Computed values

formula, space group, system, functional, remark, A_iso(¹³⁹La) [MHz], anisotropic HF constant b of ¹³⁹La (defined by A∥ = a + 2b) [MHz]
monoclinic hafnium oxide, -, "La_Hf–C_O, charge -2, spin 1/2, on the O site with 4 Hf at a mean 2.20 Å, about C1 symmetry, nucleus: La with 6 O at 2.25 to 2.46 Å and 1 C at 2.37 Å, part of the defect, 2.37 Å from the atom with the most spin", hybrid DFT (HSE06), the isotropic part lacks core polarization, 331, 71.7
hexagonal lanthanum oxide, -, "V_O–Zr_La, charge +2, spin 1/2, on the O site with 4 La at a mean 2.39 Å, about C3v symmetry, nucleus: La with 7 O at 2.35 to 2.93 Å, 3.82 Å from the atom with the most spin, mean of 6 alike", hybrid DFT (HSE06), "hardly checked against measurements for such a metal; the orbital term is left out, and may be large; the isotropic part lacks core polarization", 10.6, 0.27
HZO (HfZrO4), "Pc, monoclinic", "V_O–La_Hf, polar orthorhombic phase, Hf and Zr in alternate (001) planes, charge 0, spin 1/2, on the O site with 2 Hf and 1 Zr at a mean 2.11 Å, about C1 symmetry, nucleus: La with 7 O at 2.30 to 2.82 Å, part of the defect, 3.7 Å from the atom with the most spin", PBEsol on HSE06 geometries, the isotropic part lacks core polarization, 348, 40.8
corundum (alumina), -, "Zn_Al–La_Al, charge 0, spin 1/2, about C1 symmetry, nucleus: La with 10 O at 2.14 to 3.00 Å, part of the defect, 4.12 Å from the atom with the most spin", PBEsol on HSE06 geometries, the isotropic part lacks core polarization, 9.34, 59.1
zircon-type hafnium silicate, -, "point defect La_Hf, charge +1, spin 1, about C1 symmetry, nucleus: La with 8 O at 2.31 to 2.46 Å, part of the defect, 4.84 Å from the atom with the most spin", r2SCAN on HSE06 geometries, the defect's images may have set the spin's place; the isotropic part lacks core polarization, 16.8, -6.30